DFT results

When neutral Ta_Ru in MgTaRuIr (F-43m) (32-atom cell) is calculated with DFT (r2SCAN), the mean outward relaxation of the nearest neighbours around the defect is 0.054 Å and the maximum displacement of a host atom from its unrelaxed position is 0.063 Å. We ran r2SCAN+D3(BJ) on neutral S_Pt (site 2 of 3) in VPt3SSe7 (Pm) (24-atom cell) and found that its mean outward relaxation of the nearest neighbours around the defect is 0.034 Å and its maximum displacement of a host atom from its unrelaxed position is 0.077 Å. When neutral v_Al (site 5 of 5) in CoPtNi3Al5 (P4mm) (40-atom cell) is calculated with DFT (r2SCAN), the mean outward relaxation of the nearest neighbours around the defect is -0.036 Å and the maximum displacement of a host atom from its unrelaxed position is 0.071 Å. We ran DFT (r2SCAN) on neutral v_Si (site 1 of 3) in PtNi2Si3 (R3m) (24-atom cell) and found that its mean outward relaxation of the nearest neighbours around the defect is 0.000 Å and its maximum displacement of a host atom from its unrelaxed position is 0.169 Å. We ran DFT (r2SCAN) on neutral Al_P (site 3 of 7) in In5GaAlP7 (R3m) (42-atom cell) and found that its mean outward relaxation of the nearest neighbours around the defect is 0.100 Å and its maximum displacement of a host atom from its unrelaxed position is 0.249 Å. When neutral Ru_Ge in Zr4Ru7Ge6 (Im-3m) (34-atom cell) is calculated with DFT (r2SCAN), the mean outward relaxation of the nearest neighbours around the defect is -0.030 Å and the maximum displacement of a host atom from its unrelaxed position is 0.143 Å. When neutral v_Si (site 2 of 4) in W3Ti5Si8 (Pmm2) (32-atom cell) is calculated with DFT (r2SCAN), the mean outward relaxation of the nearest neighbours around the defect is 0.006 Å and the maximum displacement of a host atom from its unrelaxed position is 0.276 Å. We ran DFT (r2SCAN) on a neutral Ca vacancy (site 1 of 3) in SrCa3Mg4 (P4/mmm) (32-atom cell) and found that its mean outward relaxation of the nearest neighbours around the defect is -0.228 Å and its maximum displacement of a host atom from its unrelaxed position is 0.229 Å. We ran DFT (r2SCAN) on a neutral Ti-on-Ir antisite in Ti3Ir2Ga3 (P-62m) (24-atom cell) and found that its mean outward relaxation of the nearest neighbours around the defect is 0.008 Å and its maximum displacement of a host atom from its unrelaxed position is 0.048 Å. When a neutral Ge vacancy in Sr2ZnGeN (P-1) (30-atom cell) is calculated with DFT (r2SCAN), the mean outward relaxation of the nearest neighbours around the defect is 0.182 Å and the maximum displacement of a host atom from its unrelaxed position is 0.239 Å. When neutral Mn_Al (next to 9 Al and 2 Co) in MnCoAl12 (Amm2) (42-atom cell) is calculated with DFT (r2SCAN) (remark: doubtful), the mean outward relaxation of the nearest neighbours around the defect is -0.015 Å and the maximum displacement of a host atom from its unrelaxed position is 0.115 Å. We ran DFT (r2SCAN) on neutral v_Nb (14-fold site) in Nb3Ni2 (I4/mmm) (25-atom cell) and found that its mean outward relaxation of the nearest neighbours around the defect is -0.022 Å and its maximum displacement of a host atom from its unrelaxed position is 0.088 Å. We ran DFT (r2SCAN) on neutral Ru_Zr (8-fold site) in Zr3Ru4Ga (R-3m) (32-atom cell) and found that its mean outward relaxation of the nearest neighbours around the defect is -0.038 Å and its maximum displacement of a host atom from its unrelaxed position is 0.045 Å. We ran DFT (r2SCAN) on neutral Cu_Si (site 1 of 4) in La2NiCuSi4 (Amm2) (32-atom cell) and found that its mean outward relaxation of the nearest neighbours around the defect is 0.094 Å and its maximum displacement of a host atom from its unrelaxed position is 0.137 Å. We ran DFT (PBEsol) on neutral v_Co (site 1 of 2) in FeCo4Al5 (P4/mmm) (40-atom cell) and found that its mean outward relaxation of the nearest neighbours around the defect is -0.028 Å and its maximum displacement of a host atom from its unrelaxed position is 0.035 Å. We ran DFT (r2SCAN) on neutral v_W in W2Mo5 (I4/mmm) (35-atom cell) and found that its mean outward relaxation of the nearest neighbours around the defect is -0.013 Å and its maximum displacement of a host atom from its unrelaxed position is 0.026 Å. When neutral v_Ga (site 3 of 4) in Y2ScGa9 (P4/mmm) (48-atom cell) is calculated with DFT (r2SCAN), the mean outward relaxation of the nearest neighbours around the defect is -0.037 Å and the maximum displacement of a host atom from its unrelaxed position is 0.159 Å. We ran DFT (r2SCAN) on neutral v_Ni (site 2 of 3) in PtNi3 (Cmmm) (32-atom cell) and found that its mean outward relaxation of the nearest neighbours around the defect is -0.019 Å and its maximum displacement of a host atom from its unrelaxed position is 0.054 Å. We ran DFT (r2SCAN) on a neutral Zn vacancy (next to 4 Se) in CdZn3S2Se2 (P-4m2) (32-atom cell) and found that its mean outward relaxation of the nearest neighbours around the defect is -0.108 Å and its maximum displacement of a host atom from its unrelaxed position is 0.112 Å. When neutral v_In in IrIn2O6 (Pnnm) (36-atom cell) is calculated with DFT (r2SCAN), the mean outward relaxation of the nearest neighbours around the defect is 0.159 Å and the maximum displacement of a host atom from its unrelaxed position is 0.333 Å. We ran DFT (r2SCAN) on neutral In_Ga (next to 3 As and 1 P) in In2GaPAs2 (Pm) (24-atom cell) and found that its mean outward relaxation of the nearest neighbours around the defect is 0.119 Å and its maximum displacement of a host atom from its unrelaxed position is 0.141 Å. We ran DFT (r2SCAN) on neutral Ag_Y (site 1 of 2) in NaY2AgSe4 (P2/m) (32-atom cell) and found that its mean outward relaxation of the nearest neighbours around the defect is 0.030 Å and its maximum displacement of a host atom from its unrelaxed position is 0.181 Å. We ran DFT (r2SCAN) on neutral P_Ga (site 2 of 5) in Ga5PAs2Sb2 (P1) (30-atom cell) and found that its mean outward relaxation of the nearest neighbours around the defect is 0.032 Å and its maximum displacement of a host atom from its unrelaxed position is 0.227 Å. When neutral v_Al (site 1 of 3) in Al3B3P4As2 (Cm) (48-atom cell) is calculated with DFT (r2SCAN), the mean outward relaxation of the nearest neighbours around the defect is -0.266 Å and the maximum displacement of a host atom from its unrelaxed position is 0.639 Å.